First-principles data

rev-vdW-DF2 gives CHNH2 adsorbed on Ru/Si-terminated CsCl-type RuSi(110) a sum of net atomic Bader charges over the adsorbate of 0.08 e, a ΔΦ upon adsorption (1 adsorbate per 0.97 nm²) of -1.15 eV and a maximum harmonic vibrational wavenumber of the adsorbate of 3480 cm-1. r2SCAN gives interstitial H diffusion in diniobium nitride in No. 162 (rate-limiting transition state for 3D diffusion, H with 4 Nb and 3 N neighbors) (remark: rough, from a coarse k-mesh) a relaxation volume ΔV_rel of 2.4 Å³. r2SCAN+rVV10//rev-vdW-DF2 gives tmm adsorbed on Ru(0001) precovered with 9.8 O per nm² (1.02 nm² cell, tmm: trimethylenemethane) (remark: the same calculation in rev-vdW-DF2 missed its lab check on clean surfaces) a reaction energy of formation from gaseous CH4 and gaseous H2 of 2.61 eV and an E_ads − E_ads(clean surface), positive if weaker of 0.31 eV. r2SCAN+rVV10 gives single Zn atom on freestanding h-BN monolayer with a 21.8° tilt grain boundary of pentagon-heptagon (5-7) pairs containing B-B bonds (at the site where it settles coming from above, 96 atoms per repeat unit of the sheet) (remark: the cell has a second, opposite boundary) an ε_HOMO relative to E_vac on the atom's side of -5.44 eV and an ε_LUMO relative to E_vac on the atom's side of -2.36 eV.